DFT results

When CaIrPdGa2 (space group P4/nmm, #129) is calculated with r²SCAN, the E_f is -0.74 eV atom⁻¹.